Simulation summary

high quartz (SiO$_{2}$) / WC (remark: doubtful: it includes the strain energy of another functional's geometry) / energy relative to the Cc structure 10.41 meV/atom
Au$_{2}$GeS$_{3}$ (Imm2) / LDA (remark: doubtful: it includes the strain energy of another functional's geometry) / energy relative to the Cc structure 11.73 meV/atom